When aluminum phosphide (AlP) (space group F4̄3m) (under uniaxial tension along [111], all other stress components relaxed) is calculated with r2SCAN (remark: on a k-mesh that may miss the band edges), the computed E_gap (tensile strain = 12.5%) is 1.45 eV, the computed E_gap (tensile strain = 15%) is 1.41 eV, the computed E_gap (tensile strain = 17.5%) is 1.18 eV and the computed E_gap (tensile strain = 20%) is 1.06 eV.
We ran ωB97M-V//r²SCAN+rVV10 on the reaction OH* + NH3 → NH2* + H2O (surface group's replacement) on hydroxylated wurtzite ZnO(0001), OH_br density = 5.6 nm⁻² (br = bridging) (1.08 nm² surface cell) (remark: not checked against measurements; the polar slab has an unscreened field; the product isn't quite the equation's) and found that its activation energy from the adsorbed state is 0.47 eV, its transition-state energy relative to the separated reactants is -0.57 eV, its ΔE‡_rev (adsorbed products) is 0.02 eV and its overall energy barrier including desorption (largest rise from any state to a later one) is 1.44 eV.
We ran r2SCAN on chromium segregated at the Mo(001)∥TiN(001) coincidence interface (Γ = 1/0.79 atoms/nm², 8:9 interface supercell, twisted by 45°, TiN lattice strained -0.7% and -0.7%) (remark: not checked against measurements; an idealized interface, with no sites tried inside the TiN) and found that its solute segregation energy to the lowest-energy site from a substitutional site in bulk Mo (negative if bound) is -0.91 eV.
When CoCp2 adsorbed on Co/Si-terminated CoSi(100) precovered with 1.9 (Cp) per nm² (surface cell area 1.56 nm²) is calculated with rev-vdW-DF2, the nearest-neighbour C_ads–Co_surf distance is 2.18 Å, the longest intra-adsorbate Co-C bond length is 2.18 Å and the maximum C-C bond length within the adsorbate is 1.46 Å.
When an Al atom (bonded to 3 O at 1.80 Å; 1.8 Å from the defect's centre; 2.2 Å into the amorphous Al2O3 from the interface) at an O vacancy (charge +1; spin moment 1 μB; 2.6 Å into the amorphous Al2O3 from the interface) in a stack of a-Al₂O₃-coated a-SiO₂ is calculated with r²SCAN ΔSCF on HSE06 geometries (remark: atoms' shifts narrowly missed their lab check; one small model of the interface; the mean of any spin-split line; the frozen core made Al's shifts 12% off in test molecules; not converged with the cell's size), the ΔBE(Al 2p) vs. the interior mean of defect-free amorphous Al₂O₃ is 0.15 eV.
When the band of the N-H stretch of hydrogen-bonded NH2 bonded to Si (one mode per cell) at the reacting site after the step N-HfCl2(NH2)* + NH3 → N-HfCl(NH2)2* + HCl (earlier: HfCl4 binds at N-H and loses Cl as HCl, then NH3 replaces the grafted group's Cl with NH2, releasing HCl) on β-phase Si₃N₄ (0001) surface with areal densities of 6.0 NH₂/nm² and 6.0 NH/nm² (cell area 1.5 nm²) is calculated with rev-vdW-DF2 (remark: not checked against measurements; the product may have lower forms), the infrared intensity per cell for polarization perpendicular to the surface is 29 km/mol.
We ran r²SCAN+rVV10 on the reaction 1/2 I2(g) → I(surface) on initially unpassivated, dimerized silicon (100) in the buckled p(2×2) structure, after adsorbing 10.2 iodine atoms per nm² (1.18 nm² surface cell) (remark: this method missed its lab check on metals; a rebuilt layer, which a real surface needn't reach) and found that its average reaction energy from zero to this coverage is -1.32 eV and its mean energy change of the reaction on going from 8.5 nm⁻² to this coverage is -0.59 eV.
When a Cl atom (bonded to Al of the surface; accepting an H bond from O) of reacted SiH2Cl2 (split into ClH3OSi (with OH from the slab, with no bond to the surface) and Cl (on Al)) on hydroxylated α-Al2O3(0001), with 5.1 terminal OH and 5.1 bridging OH per nm² (coverage 0.73 per nm²) is calculated with r²SCAN ΔSCF on r²SCAN+rVV10 geometries (remark: not checked against measurements; other products may be lower), the Cl 2p3/2 BE shift (reference: Cl attached to Si in SiH₂Cl₂ vapor) is -1.87 eV, the Cl 2p3/2 binding-energy shift excluding final-state relaxation, relative to Cl bound to Si in gaseous SiH₂Cl₂ is -0.76 eV and the final-state relaxation contribution to the Cl 2p3/2 chemical shift from chlorine bonded to silicon in the free SiH₂Cl₂ molecule is -1.11 eV.
When gaseous IrCl4 (name: iridium tetrachloride) is calculated with G0W0@ωB97X-D3(BJ)//ωB97X-D3(BJ) (remark: not checked against measurements), the electron binding energy of occupied level 7, numbered downward from the highest with degenerate levels taken together is 12.1 eV, the electron binding energy of occupied level 8, numbered downward from the highest with degenerate levels taken together is 12.3 eV, the electron binding energy of occupied level 9, numbered downward from the highest with degenerate levels taken together is 12.4 eV, the electron binding energy of occupied level 10, numbered downward from the highest with degenerate levels taken together is 13.1 eV, the electron binding energy of occupied level 11, numbered downward from the highest with degenerate levels taken together is 13.2 eV and the electron binding energy of occupied level 12, numbered downward from the highest with degenerate levels taken together is 13.5 eV.
We ran PBEsol on rescaled r²SCAN geometries on Br bound to the Sc vacancy in scandium trialuminide (Al₃Sc) (space group Pm3̄m) (remark: not checked against measurements) and found that its log10 of the vacancy-to-host-atom ratio at which half of the bromine is trapped at 100 °C is -39.5, its log10 of the vacancy-to-host-atom ratio at which half of the bromine is trapped at 400 °C is -21.7 and its log10 of the vacancy-to-host-atom ratio at which half of the bromine is trapped at 800 °C is -13.5.
We ran DD-RSH-CAM on the point defect Ca_Pb in rock-salt lead selenide (space group Fm3̄m) (remark: this method missed its lab check) and found that its only thermodynamically stable charge state is 0.00 e.
When the reaction Al(CH3CH(CH2)CH3)3I* + Cu* → Al(CH3CH(CH2)CH3)2I* + Cu(CH3CH(CH2)CH3)* on Al/Cu-terminated η2-CuAl(001) (axes b < c < a) is calculated with optB88-vdW//rev-vdW-DF2 (remark: the same calculation in rev-vdW-DF2 missed its lab check; DFT didn't follow the whole path), the Ea relative to separately adsorbed reactants is 0.43 eV.
When the band of the antisymmetric B-H stretch of BH2 bonded to two Ge (one mode per cell) at the reacting site after the step BH3(g) → BH2* + H* (at the two atoms of one dimer (bare Ge and bare Ge)) on bare germanium (001) surface with a 2×1 reconstruction (cell area 2.6 nm²) is calculated with rev-vdW-DF2 (remark: other bonds also changed, which the equation doesn't show; the product may have lower forms), the average length of the stretching bonds is 1.209 Å.
When a 6-atom Pd cluster on α-cristobalite SiO2(101) with 2.4 OSiMe3 and 2.4 OH per nm² (unreacted with the surface) is calculated with rev-vdW-DF2 (remark: the same calculation in r2SCAN+rVV10 missed its lab check; may include a change of the surface itself; an atom lies within the surface; the flat form may be barely stable, or a saddle; the flat form isn't level), the ΔE(upright or heaped − flat-lying) is -3.81 eV.
We ran HSE06 ΔSCF on r²SCAN+rVV10 geometries on a Xe atom (bonded to Hf of the surface) of reacted XeF2 (split into Xe (on Hf) and 2 × F (on Hf)) on bare monoclinic HfO2(001) (coverage 0.95 per nm²) (remark: its lab check passed, but had no case like this; the surface is metastable, as it has a lower form; other products may be lower) and found that its Xe 3d5/2 BE (vs. E_vac of the adsorbate-free surface, one-point calibration to experiment) is 675.66 eV.
We ran r²SCAN+rVV10 on the reaction CH3* + H* → CH4(g) (recombinative desorption) at an adatom and the nearest rest atom (N-CH3 and In-H) on otherwise H-terminated InN(0001)-(2×2) with N adatoms (1.30 nm² surface cell) (remark: this method missed its lab check on barriers; a lower path may exist) and found that its activation energy is 3.91 eV and its ΔE‡_rev (adsorbed products) is 2.66 eV.